First-principles data

At the HSE06 ΔSCF on r2SCAN geometries level, an O atom (neighbours Zn at 1.95 Å (which has 4 O), Zn at 1.96 Å (5 O), In at 2.21 Å (6 O), In at 2.28 Å (6 O)) in a-InGaZnO4 (low density, 5.53 g/cc) (undefected host, quenched structure no. 8) (remark: not checked against measurements; a learned potential made the glass) shows a core-level O 1s binding-energy shift (relative to its element's mean in the defect-free film) of -0.85 eV.

At the HSE06 ΔSCF on r2SCAN geometries level, the vacancy-nitrogen pair (V_O–N_O) in alpha-quartz SiO2 (P3221) (charge -1, atom: O with 2 Si at 1.61 to 1.67 Å, 2.5 Å from the defect) (remark: such values missed their lab check) shows a core-level O 1s binding-energy shift (relative to the perfect crystal) of -1.71 eV.

According to LAK ΔSCF on r2SCAN geometries, an O atom (bonded to 4 Hf at 2.06 to 2.38 Å; 4.5 Å into the monoclinic HfO2(010) from the electrode's outer plane) in a stack of monoclinic HfO2(010) between TiN(001) electrodes with 7.5 more O per nm² (remark: atoms' shifts narrowly missed their lab check; one small model of the interface; the shift's zero is unsure by a few tenths of an eV) has a core-level O 1s binding-energy shift (relative to the mean line 3 to 5.5 Å from the metal in the monoclinic HfO2(010)) of 0.24 eV.

According to PBEsol ΔSCF on r2SCAN+rVV10 geometries, an O atom (bonded to C, and to 2 W of the surface) of intact adsorbed HCOOH on bare W(110) (coverage 0.88 per nm²) (remark: not checked against measurements) has a core-level O 1s binding-energy shift (relative to O bonded to C in gaseous HCOOH, after adding the adsorbate-free surface's work function) of -2.21 eV.

At the r2SCAN ΔSCF level, the hydrogen-zinc pair (H_i–Zn_Al) in sapphire (Al2O3) (charge 0, atom: O with 3 Al at 1.82 to 1.88 Å and 1 Zn at 2.28 Å, 2.3 Å from the defect) (remark: such values missed their lab check) shows a core-level O 1s binding-energy shift (relative to the perfect crystal) of -0.49 eV, an initial-state part of the O 1s shift (relative to the perfect crystal) of -0.42 eV and a final-state (screening) part of the O 1s shift (relative to the perfect crystal) of -0.07 eV.

According to r2SCAN ΔSCF on HSE06 geometries, an O atom (bonded to 2 Si at 1.62 to 1.63 Å with an angle of 154°; 0.8 Å into the Si from the interface) in a stack of atomistic model 2 of SiO2 on the (110) surface of silicon (remark: atoms' shifts narrowly missed their lab check; one small model of the interface; includes this model's interface dipole) has a core-level O 1s binding-energy shift (relative to the mean line inside the amorphous SiO2) of -1.13 eV.

At the r2SCAN ΔSCF on HSE06 geometries level, an O atom (bonded to 2 Si at 1.60 to 1.69 Å with an angle of 140°; 3.3 Å from the defect's centre; 0.7 Å into the amorphous SiO2 from the Si/SiO2 interface at the channel's upper face) at a Si dangling bond (backed by three Si, a centre of the Pb family) (charge -1; 0.4 Å into the Si from the Si/SiO2 interface at the channel's upper face) in a stack of film of HfO2 on SiO2-covered Si(110) (remark: atoms' shifts narrowly missed their lab check; one small model of the interface) shows a core-level O 1s binding-energy shift (relative to the same atom without the defect) of -0.46 eV.

At the LAK ΔSCF on r2SCAN geometries level, an O atom (neighbours Zn at 2.00 Å (which has 4 O), Zn at 2.08 Å (5 O), In at 2.11 Å (4 O), In at 2.15 Å (4 O); 2.41 Å from the defect) at an O vacancy holding one H (charge +1; as H on metal; the missing O was bonded to 4 In; nearest metals In at 2.2 Å, In at 2.2 Å, In at 2.5 Å, In at 3.1 Å and Zn at 3.4 Å) in amorphous InGaZnO_x (In/Ga/Zn molar ratio 10/1/1) (remark: not checked against measurements; a learned potential made the glass; without the cell's charged background, about 0.2 eV higher per unit of positive charge) shows a core-level O 1s binding-energy shift (relative to its element's mean in the defect-free film) of 0.59 eV.

At the PBEsol ΔSCF on HSE06 geometries level, an O atom (bonded to 4 Hf at 2.10 to 2.24 Å; 4.9 Å into the amorphous HfO2 from the SiO2/HfO2 interface nearest the channel's upper face) in a stack of HfO2 with an interfacial layer of SiO2 on Si0.75Ge0.25(001) strained to match silicon (remark: atoms' shifts narrowly missed their lab check; one small model of the interface; the alloy is an ordered stand-in; a final state kept from drawing electrons into an empty level; includes this model's interface dipole) shows a core-level O 1s binding-energy shift (relative to the mean line inside the amorphous SiO2 on the channel's upper face) of -1.04 eV, an initial-state part of the O 1s shift (relative to the mean line inside the amorphous SiO2 on the channel's upper face) of 0.20 eV and a final-state (screening) part of the O 1s shift (relative to the mean line inside the amorphous SiO2 on the channel's upper face) of -1.24 eV.

According to HSE06 ΔSCF on r2SCAN geometries, an O atom (neighbours In at 2.07 Å (which has 5 O), In at 2.18 Å (6 O), In at 2.25 Å (6 O)) in amorphous InGaZnO_x (In/Ga/Zn molar ratio 3/1/1) (undefected host, quenched structure no. 4) (remark: not checked against measurements; a learned potential made the glass) has a core-level O 1s binding-energy shift (relative to its element's mean in the defect-free film) of -0.76 eV.

At the PBEsol ΔSCF on r2SCAN geometries level, interstitial H next to interstitial H in beta-Ga2O3 (C2/m) (charge 0, atom: O with 3 Ga at 1.83 to 1.94 Å, 1.9 Å from the defect) (remark: such values missed their lab check) shows a core-level O 1s binding-energy shift (relative to the same site in the perfect crystal) of -0.09 eV and a core-level O 1s binding-energy shift (relative to the mean over O's sites in the perfect crystal) of -0.31 eV.

According to r2SCAN ΔSCF, an O atom (bonded to 1 Hf at 2.01 Å and 2 W at 2.02 to 2.09 Å; 2.6 Å from the defect's centre; 1.6 Å into the monoclinic HfO2(010) from the electrode's outer plane) at interstitial N (1.7 Å into the monoclinic HfO2(010) from the electrode's outer plane) in a stack of monoclinic HfO2(010) between W(110) electrodes with 5.6 more O per nm² (remark: atoms' shifts narrowly missed their lab check; one small model of the interface; atoms move off their sites) has a core-level O 1s binding-energy shift (relative to the same atom without the defect) of -0.59 eV.

According to HSE06 ΔSCF on r2SCAN+rVV10 geometries, an O atom (bonded to 2 Si of the surface) of adsorbed atomic O on Si0.5Ge0.5(100)-(2×1) with the dangling bond of every dimer atom saturated by one H (adsorption density 0.82 nm⁻²) (remark: not checked against measurements; one random arrangement of the alloy; a bond of the surface opens) has a core-level O 1s binding-energy shift (relative to O bonded to 2 H in gaseous H2O) of -4.15 eV.

At the LAK ΔSCF on r2SCAN geometries level, an O atom (bonded to 2 Al at 1.75 to 1.83 Å and 1 Mo at 2.17 Å; bonded to the added Mo; 3.7 Å into the amorphous Al2O3 from the electrode's outer plane) at Mo on Al's site (1.9 Å into the amorphous Al2O3 from the electrode's outer plane) in a stack of a-Al2O3 between two Mo(110) contacts (6.2 extra O/nm²) (remark: atoms' shifts narrowly missed their lab check; one small model of the interface; the stack has a lower, rebuilt form; includes a wider rearrangement of the stack) shows a core-level O 1s binding-energy shift (relative to the same atom without the defect) of -1.21 eV.

According to r2SCAN ΔSCF, the vacancy-fluorine pair (V_O–F_O) in monoclinic HfO2 (charge -1, on the O site with 4 Hf at 2.14 to 2.25 Å and the O site with 3 Hf at 2.04 to 2.14 Å, atom: O with 3 Hf at 2.04 to 2.13 Å, 3.5 Å from the defect) (remark: such values missed their lab check) has a core-level O 1s binding-energy shift (relative to the same site in the perfect crystal) of -0.53 eV, a core-level O 1s binding-energy shift (relative to the mean over O's sites in the perfect crystal) of -0.78 eV, an initial-state part of the O 1s shift (relative to the same site in the perfect crystal) of -0.41 eV and a final-state (screening) part of the O 1s shift (relative to the same site in the perfect crystal) of -0.12 eV.

According to RPBE ΔSCF on r2SCAN+rVV10 geometries, an O atom (bonded to H and C, and to Ru of the surface) of intact adsorbed iPrOH on bare Ru(0001) surface (adsorption density 0.99 nm⁻²) (remark: not checked against measurements) has a core-level O 1s binding-energy shift (relative to O bonded to H and C in gaseous iPrOH, after adding the adsorbate-free surface's work function) of -0.82 eV.

According to PBEsol ΔSCF on HSE06 geometries, an O atom (bonded to 3 Al at 1.78 to 1.92 Å; 2.0 Å into the amorphous Al2O3 from the interface) in a stack of amorphous Al2O3 film on bixbyite-phase In2O3(001) (remark: atoms' shifts narrowly missed their lab check; one small model of the interface; includes this model's interface dipole) has a core-level O 1s binding-energy shift (relative to the mean line inside the bixbyite In2O3) of 0.87 eV, an initial-state part of the O 1s shift (relative to the mean line inside the bixbyite In2O3) of -0.39 eV and a final-state (screening) part of the O 1s shift (relative to the mean line inside the bixbyite In2O3) of 1.26 eV.

According to LAK ΔSCF on r2SCAN geometries, the O atom (of those within 4 Å) whose 1s level changes most at an O vacancy (charge 0) in amorphous Ga-Zn oxide (Ga:Zn = 1:5) (remark: not checked against measurements; a learned potential made the glass) has a core-level O 1s binding-energy shift (relative to its element's mean in the defect-free film, mean over 8 sites) of -0.28 eV, a core-level O 1s binding-energy shift (relative to its element's mean in the defect-free film, lowest of 8 sites) of -0.84 eV, a core-level O 1s binding-energy shift (relative to its element's mean in the defect-free film, highest of 8 sites) of 0.32 eV and a scatter (1σ) of the core-level O 1s binding-energy shift (over 8 sites) of 0.39 eV.

According to r2SCAN ΔSCF on r2SCAN+rVV10 geometries, an O atom (in C5H9O2; bonded to C, and to Si of the surface; accepting an H bond from O) of reacted acetylacetone (enol) (turned into C5H9O2 (with H from the slab, on Si)) on Si(110) slab with every first-layer Si singly terminated by H (adsorption density 0.80 nm⁻²) (remark: not checked against measurements; other products may be lower) has a core-level O 1s binding-energy shift (relative to O bonded to C in gaseous Hacac) of -1.02 eV, an initial-state part of the O 1s shift (relative to O bonded to C in gaseous Hacac) of 0.82 eV and a final-state (screening) part of the O 1s shift (relative to O bonded to C in gaseous Hacac) of -1.84 eV.

At the HSE06 ΔSCF level, an O atom (bonded to 3 Al at 1.75 to 1.93 Å; 1.2 Å from the defect's centre; 3.2 Å into the amorphous Al2O3 from the interface) at an O vacancy (charge +2; 3.1 Å into the amorphous Al2O3 from the interface) in a stack of amorphous Al2O3 with an amorphous ZrO2 overlayer (remark: atoms' shifts narrowly missed their lab check; one small model of the interface; includes a wider rearrangement of the stack; atoms move off their sites; the defect has rebonded away from its first site; includes this model's interface dipole) shows a core-level O 1s binding-energy shift (relative to the mean line inside the amorphous ZrO2 without the defect) of 1.82 eV.

At the PBEsol ΔSCF on r2SCAN+rVV10 geometries level, a surface O atom (bonded to H and 2 La, and to Mo of the adsorbate; donating an H bond to O; 0.3 Å below the adsorbate-free surface's top heavy atom) beside the adsorbed product of the step O-H* + MoO2Cl2 → O-MoO2Cl* + HCl on hydroxylated h-La2O3(0001) with 10.0 OH nm⁻² (adsorption density 0.83 nm⁻²) (remark: its lab check passed, but had no case like this; one of several forms of this termination; the surface is metastable, as it has a lower form; the substrate's O line converged slowly; the product may have lower forms; a little less sure, as it converged slowly) shows a core-level O 1s binding-energy shift (relative to the substrate's own line) of 2.91 eV.

According to LAK ΔSCF on r2SCAN geometries, an O atom (of a hydroxyl; neighbours Ga at 1.89 Å (which has 5 O), Ga at 1.94 Å (5 O); H at 0.987 Å; 0.99 Å from the defect) at an O vacancy holding two H (charge +2; as one H on metal and a hydroxyl; the missing O was bonded to 1 Ga and 3 Zn; nearest metals Ga at 1.7 Å, Zn at 2.1 Å, Zn at 2.2 Å, Zn at 2.7 Å and Ga at 3.0 Å) in amorphous In-Ga-Zn oxide (In:Ga:Zn = 1:3:2) (remark: a learned potential made the glass; includes a lasting rearrangement of the glass; without the cell's charged background, about 0.2 eV higher per unit of positive charge) has a core-level O 1s binding-energy shift (relative to its element's mean in the defect-free film) of 1.21 eV.